First-principles data

Q: What does r2SCAN+rVV10 give for As substituting for Bi (site 1 of 2) in monoclinic BaBiO3 (space group C2/m) (25% As) (remark: doubtful)?
A: The calculated widest DOS gap near the Fermi level E_F is 1.217 eV.

Task: estimate the PBEsol result for BeZn3Se4 (space group #160).
Answer: calculated widest DOS gap near the Fermi level E_F 1.656 eV and calculated highest occupied to lowest unoccupied eigenvalue gap 1.656 eV

Q: What does HSE06 give for a neutral S vacancy (site 5 of 5) in Zn8S5SeTe2 (space group P3m1) (64-atom cell)?
A: The calculated widest DOS gap near the Fermi level E_F is 0.771 eV and the calculated highest occupied to lowest unoccupied eigenvalue gap is 0.771 eV.

Task: estimate the r2SCAN+D3(BJ)-ATM result for substitutional Sb on the As site (Sb_As) (site 3 of 3) in Ga7P2As5 (space group #119) (site fraction 1/10).
Answer: calculated widest DOS gap near the Fermi level E_F 1.147 eV and calculated highest occupied to lowest unoccupied eigenvalue gap 1.147 eV

Task: estimate the HSE06 result for half-Heusler TaCoSn (space group #216).
Answer: calculated widest DOS gap near the Fermi level E_F 1.530 eV and calculated highest occupied to lowest unoccupied eigenvalue gap 1.530 eV

Q: What does HISS give for a nanosheet of ordered In0.25Ga0.75Se0.75S0.25?
A: The calculated widest DOS gap near the Fermi level E_F is 3.050 eV and the calculated highest occupied to lowest unoccupied eigenvalue gap is 3.050 eV.

Task: estimate the DD-PBE0 result for substitutional Ge on the Si site (Ge_Si) in SrSiO3 (space group #33) (site fraction 1/8).
Answer: calculated widest DOS gap near the Fermi level E_F 8.258 eV and calculated highest occupied to lowest unoccupied eigenvalue gap 8.258 eV

Q: What does HSE06 give for cubic SnO2 (space group #205)?
A: The calculated widest DOS gap near the Fermi level E_F is 2.670 eV and the calculated highest occupied to lowest unoccupied eigenvalue gap is 2.670 eV.
In the lab, SnO2 (tetragonal) shows a band gap of 3.6 eV (bulk value).

Q: What does RS-DDH give for a neutral Y-on-Sc antisite (site 2 of 2) in YScN2 (space group P2/m) (24-atom cell)?
A: The calculated widest DOS gap near the Fermi level E_F is 0.719 eV and the calculated highest occupied to lowest unoccupied eigenvalue gap is 0.719 eV.

Task: estimate the HSE06 result for AgS2 (space group Cc).
Answer: calculated widest DOS gap near the Fermi level E_F 2.607 eV and calculated highest occupied to lowest unoccupied eigenvalue gap 2.607 eV

Task: estimate the r2SCAN+D3(BJ) result for NaLi2AsO4 (space group #31).
Answer: calculated widest DOS gap near the Fermi level E_F 4.956 eV and calculated highest occupied to lowest unoccupied eigenvalue gap 4.956 eV

Task: estimate the HSE06 result for a neutral vacant Mg site (Va_Mg) in RbMgBO3 (space group #198) (24 atoms per supercell).
Answer: calculated widest DOS gap near the Fermi level E_F 4.673 eV, calculated highest occupied to lowest unoccupied eigenvalue gap 0.128 eV, total spin magnetic moment of the cell 2 Bohr magnetons and max. atomic spin moment m_s 0.386 Bohr magnetons

Q: What does HSE03 give for In3AlP3As (space group Pmm2)?
A: The calculated widest DOS gap near the Fermi level E_F is 1.351 eV and the calculated highest occupied to lowest unoccupied eigenvalue gap is 1.351 eV.

Q: What does SCAN give for a neutral vacant Pb site (Va_Pb) (site 1 of 4) in ordered PbS0.75Te0.25 (space group #6) (32 atoms per supercell)?
A: The calculated widest DOS gap near the Fermi level E_F is 0.815 eV and the calculated highest occupied to lowest unoccupied eigenvalue gap is 0.000 eV.

Q: What does r2SCAN+D4 give for substitutional Ga on the Zn site (Ga_Zn) in ZnBr2 (space group #137) (site fraction 1/8)?
A: The calculated widest DOS gap near the Fermi level E_F is 1.875 eV and the calculated highest occupied to lowest unoccupied eigenvalue gap is 0.000 eV.

Task: estimate the PBEsol result for ZnSiO3 (space group #62).
Answer: calculated widest DOS gap near the Fermi level E_F 3.787 eV and calculated highest occupied to lowest unoccupied eigenvalue gap 3.787 eV